First-principles data

tetragonal Ag₂CuAsS₄ [I4̄2m] | r²SCAN | magnetization M: 0.00 μB per atom
tetragonal BaWO₄ | derived from G₀W₀@HSE06 | G₀W₀ quasiparticle gap opening relative to HSE06: 1.35 eV